1. N substituting for O near the a-Al<sub>2</sub>O<sub>3</sub>/a-InGaZnO<sub>4</sub> interface, 2.7 Å into the a-Al<sub>2</sub>O<sub>3</sub> from interface 1: r²SCAN (remark: one site in one model; a metastable level in HSE06; includes a wider rearrangement of the stack; the same calculation in HSE06 missed its lab check) ε(+3/+2) − E<sub>VBM</sub>, a-InGaZnO<sub>4</sub> 0.61 eV, ε(+2/+1) − E<sub>VBM</sub>, a-InGaZnO<sub>4</sub> 1.26 eV, ε(+1/0) − E<sub>VBM</sub>, a-InGaZnO<sub>4</sub> 0.78 eV, ε(0/-1) − E<sub>VBM</sub>, a-InGaZnO<sub>4</sub> 0.55 eV
2. O vacancy plus added SH near the interface between amorphous SiO<sub>2</sub> and the amorphous InGaZnO<sub>4</sub> beneath it, 1.3 Å into the a-InGaZnO<sub>4</sub> from interface 1: TASK (remark: one site in one model; a metastable level in HSE06; the passivant doesn't stay bonded at the defect; includes a wider rearrangement of the stack; the same calculation in HSE06 missed its lab check) ε(+3/+2) − E<sub>VBM</sub>, a-InGaZnO<sub>4</sub> 1.36 eV